Calculated properties

Pt$_{7}$ZrGe$_{2}$ (space group I4/mmm, No. 139) / r2SCAN / electrons per atom (filled shells, Ge 4p) 2.8 / band centre from the Fermi level (filled shells, Ge 4p) -5.19 eV
CrScC$_{2}$ (space group P6$_{3}$/mmc, No. 194) / r2SCAN / electrons per atom (filled shells, Sc 3d) 1.8 / band centre from the Fermi level (filled shells, Sc 3d) -3.36 eV / electrons per atom (filled shells, Cr 3d) 5.0 / band centre from the Fermi level (filled shells, Cr 3d) -3.04 eV / electrons per atom (filled shells, C 2p) 3.3 / band centre from the Fermi level (filled shells, C 2p) -5.14 eV
Ta$_{3}$TiLaO$_{11}$ (space group C2, No. 5) / r2SCAN / electrons per atom (filled shells, La 5d) 1.0 / band centre from the valence band top (filled shells, La 5d) -2.98 eV / electrons per atom (filled shells, La 4f) 0.2 / band centre from the valence band top (filled shells, La 4f) -1.87 eV / electrons per atom (filled shells, Ti 3d) 1.9 / band centre from the valence band top (filled shells, Ti 3d) -3.06 eV
ordered Mg$_{4.5}$Zn$_{0.5}$Ga (space group P4/mmm, No. 123) / r2SCAN / electrons per atom (filled shells, Zn 3d) 10 / band centre from the Fermi level (filled shells, Zn 3d) -7.39 eV / electrons per atom (filled shells, Ga 4s) 1.7 / band centre from the Fermi level (filled shells, Ga 4s) -6.09 eV / electrons per atom (filled shells, Ga 4p) 3.6 / band centre from the Fermi level (filled shells, Ga 4p) -2.46 eV
AgSc$_{3}$N (space group I4/mcm, No. 140) / r2SCAN / electrons per atom (filled shells, Sc 3d) 1.8 / band centre from the Fermi level (filled shells, Sc 3d) -1.85 eV / electrons per atom (filled shells, Ag 4d) 9.7 / band centre from the Fermi level (filled shells, Ag 4d) -5.08 eV / electrons per atom (filled shells, N 2p) 4.3 / band centre from the Fermi level (filled shells, N 2p) -4.06 eV
CaCoN3 (space group Pmma) / r2SCAN / electrons per atom (filled shells, Co 3d) 7.3 / band centre from the Fermi level (filled shells, Co 3d) -3.24 eV / electrons per atom (filled shells, N 2p) 3.6 / band centre from the Fermi level (filled shells, N 2p) -5.89 eV
PdCrV (space group P4/nmm, No. 129) / r2SCAN / electrons per atom (filled shells, V 3d) 3.8 / band centre from the Fermi level (filled shells, V 3d) -2.13 eV / electrons per atom (filled shells, Cr 3d) 5.1 / band centre from the Fermi level (filled shells, Cr 3d) -2.38 eV / electrons per atom (filled shells, Pd 4d) 9.2 / band centre from the Fermi level (filled shells, Pd 4d) -3.61 eV
Ba$_{6}$Po$_{5}$Se (space group C2/m, No. 12) / r2SCAN+rVV10 / electrons per atom (filled shells, Ba 5p) 6.0 / band centre from the valence band top (filled shells, Ba 5p) -12.84 eV / electrons per atom (filled shells, Po 6p) 5.4 / band centre from the valence band top (filled shells, Po 6p) -1.01 eV / electrons per atom (filled shells, Se 4p) 5.4 / band centre from the valence band top (filled shells, Se 4p) -1.48 eV
TiYAs (space group P4/nmm, No. 129) / r2SCAN / electrons per atom (filled shells, As 4p) 3.9 / band centre from the Fermi level (filled shells, As 4p) -3.80 eV
Ta$_{9}$Pb$_{12}$O$_{20}$F$_{29}$ (space group I4/m, No. 87) / r2SCAN / electrons per atom (filled shells, Pb 6s) 1.9 / band centre from the valence band top (filled shells, Pb 6s) -4.95 eV / electrons per atom (filled shells, Pb 6p) 0.7 / band centre from the valence band top (filled shells, Pb 6p) -3.69 eV / electrons per atom (filled shells, Ta 5d) 2.3 / band centre from the valence band top (filled shells, Ta 5d) -3.96 eV
ScPt4ZnGa2 (space group P4/mmm) / r2SCAN / electrons per atom (filled shells, Ga 4s) 1.2 / band centre from the Fermi level (filled shells, Ga 4s) -7.60 eV / electrons per atom (filled shells, Ga 4p) 2.5 / band centre from the Fermi level (filled shells, Ga 4p) -4.44 eV
RhBaSbO$_{6}$ (space group P312, No. 149) / r2SCAN / electrons per atom (filled shells, Sb 5p) 1.0 / band centre from the valence band top (filled shells, Sb 5p) -4.98 eV / electrons per atom (filled shells, O 2p) 5.0 / band centre from the valence band top (filled shells, O 2p) -3.03 eV